r²SCAN run on TiPd4Sn (space group C2/m) finished: Re(ε) at 633 nm = 6.4, imaginary permittivity ε″ at 633 nm = 23
r²SCAN run on PrAg2Si2 (space group I4/mmm) finished: Re(ε) at 633 nm = 1.5, imaginary permittivity ε″ at 633 nm = 15